Calculated properties

| crystal | space group | system | functional | result |
|---|---|---|---|---|
| Zr2NbC3 | Immm | - | r2SCAN | volume 12 Å³/atom |
| n = 2 Ruddlesden–Popper Sr3Ti2O7 | - | (001) facet | r2SCAN+U+rVV10 | ionization energy 4.1 eV |